Calculated properties

| crystal | symmetry | system | method | remark | result |
|---|---|---|---|---|---|
| CaAgCuSi2 | I-4m2 | at 1.5 GPa | r²SCAN+SOC | - | average DOS within approximately ±0.2 eV of the Fermi level 0.266 states/eV per atom |
| tetragonal Au2Zn | I4/mmm | - | GGA-PBEsol | - | average DOS within approximately ±0.2 eV of the Fermi level 0.255 states/eV per atom; average vF 11.76 10⁵ m/s |
| tetragonal TaPd | P4/nmm | - | HSE | - | average DOS within approximately ±0.2 eV of the Fermi level 0.359 states/eV per atom; average vF 6.083 10⁵ m/s |
| orthorhombic Ba2MgInZn2Ga4 | C222 | (001)-plane biaxial strain: -1% | PBEsol+D3(BJ) | doubtful | average DOS within approximately ±0.2 eV of the Fermi level 0.425 states/eV per atom |
| cubic Gd3ScO | Pm-3m | at a pressure of 3 GPa | PBEsol+SOC | not the ground state | average DOS within approximately ±0.2 eV of the Fermi level 0.970 states/eV per atom; largest local spin magnetic moment μ_spin 6.807 Bohr magnetons; maximum on-site orbital magnetic moment (absolute value) 0.050 Bohr magnetons |
| HfMnAu4 | P4/mmm | - | MS-B86bl | - | average DOS within approximately ±0.2 eV of the Fermi level 0.353 states/eV per atom; spin polarization near EF 19.77 %; largest local spin magnetic moment μ_spin 4.130 Bohr magnetons |
| trigonal Pt2Se3Te | P3m1 | uniaxial strain ∥ [1-100]: -1% | rVV10 | - | average DOS within approximately ±0.2 eV of the Fermi level 0.318 states/eV per atom; strain energy 0.736 meV per atom; stress along the uniaxial loading direction (positive for tension) -1.022 GPa |
| rhombohedral PdAu | R-3m | - | r²SCAN+D3(BJ)-ATM | - | average DOS within approximately ±0.2 eV of the Fermi level 0.600 states/eV per atom; average vF 5.278 10⁵ m/s; ħω_p (directional average) 6.054 eV; in-plane Drude plasma frequency 6.186 eV; c-axis unscreened plasma energy 5.783 eV; ρ0λ averaged over transport directions 9.498 10⁻¹⁶ Ω m² |